zinc indium gallium oxide (ZnInGaO₄) (R3m), erbium dopant on a gallium site, ordered model, neutral, 1e20 defects/cm³
functional: PBEsol (partly with r2SCAN force constants) + T-matrix and Boltzmann transport
remark: the same calculation in r2SCAN missed its lab check; the real, disordered material conducts heat much less well
average rate of phonon scattering by defects at 1 THz: 0.39 ns⁻¹
average rate of phonon scattering by defects at 1.5 THz: 3.6 ns⁻¹
average rate of phonon scattering by defects at 4 THz: 29 ns⁻¹

amorphous In-Ga-Zn oxide (In:Ga:Zn = 3:2:1), In atom (neighbours O at 2.08, 2.10, 2.26, 2.30 and 2.61 Å; H at 1.83 Å; nearest metal In at 3.44 Å; 1.83 Å from the defect) at interstitial H (charge -1; as H on metal; nearest metals In at 1.8 Å, In at 1.9 Å, Zn at 3.0 Å, In at 3.2 Å and Ga at 3.2 Å)
functional: r²SCAN
remark: not checked against measurements; a learned potential made the glass; usually not the lowest form at this charge; includes a lasting rearrangement of the glass; without the cell's charged background, about 0.2 eV higher per unit of positive charge; with the core hole its sign may differ
initial-state chemical shift of the In 1s binding energy from its mean in the defect-free film: 0.36 eV
initial-state chemical shift of the In 1s XPS binding energy from the same atom's defect-free value: 0.24 eV

hafnium oxide (HfO₂) (Pca2₁), aluminum dopant on a hafnium site paired with an oxygen vacancy defect, charge 0, spin 1/2, on the O site with 4 Hf at a mean 2.18 Å, about C1 symmetry, nucleus: Hf with 6 O at 2.03 to 2.25 Å, 3.42 Å from the atom with the most spin
functional: r2SCAN on HSE06 geometries
remark: the electron may be partly the host's own
net spin within the atom's Voronoi cell: 0.141 electrons

Si-terminated bare CoSi₂(111) surface (outermost trilayer Si-Co-Si), I atom (in I3Ti; bonded to Ti, and to Co and Si of the surface) of reacted TiI4 (split into I3Ti (on Co and Si) and I (on Co and Si)), coverage 0.91 per nm²
functional: r2SCAN ΔSCF on r2SCAN+rVV10 geometries
remark: its lab check passed, but had no case like this; other products may be lower
I 3d5/2 core-level binding energy relative to EF (calibrated against one experimental peak): 619.58 eV

amorphous In-Zn oxide (In:Zn = 1:2), Zn atom (bonded to 4 O; 3.48 Å from the defect) at an O vacancy holding one H (charge -1; as H on metal; the missing O was bonded to 4 Zn; nearest metals Zn at 1.6 Å, Zn at 1.6 Å, Zn at 1.8 Å, Zn at 2.1 Å and Zn at 3.3 Å)
functional: LAK on r2SCAN geometries
remark: such values missed their lab check; a learned potential made the glass; it may ionize in a larger cell; metals trap two of the electrons, and in HSE06 such forms are almost never as stable as charge +1; the sign means little, as η is near 1
C_Q(⁶⁷Zn): 17.8 MHz

zinc-blende InP, gallium dopant on a phosphorus site, charge -1, spin 1/2, about C1 symmetry, nucleus: In with 1 Ga at 2.52 Å and 3 P at 2.58 to 2.59 Å, 2.52 Å from the atom with the most spin
functional: DD-PBE0 on HSE06 geometries
remark: the isotropic part lacks core polarization
A_iso(¹¹⁵In): -117 MHz
¹¹⁵In anisotropic HF coupling A_aniso (A∥ = A_iso + 2A_aniso): -0.79 MHz

amorphous In-Ga oxide (In:Ga = 3:1), O atom (bonded to 4 In at 2.15 to 2.29 Å), defect-free, quenched sample 6
functional: LAK on r2SCAN geometries
remark: such values missed their lab check; a learned potential made the glass
nuclear quadrupole coupling constant C_Q of ¹⁷O: 2.19 MHz

Pd transport along the coincidence interface of Cu(111) with β-Si₃N₄(0001), matched at 9:1 surface cells, rotated by 0°, Si3N4 strained by -0.3% and -0.3%
functional: r²SCAN
remark: this method missed its lab check; an idealized interface; may depend on the cell's width
minimum activation energy over directions, referenced to bulk diffusion: -0.19 eV
lowest grain-boundary diffusion activation energy relative to bulk, including the segregation energy: -0.33 eV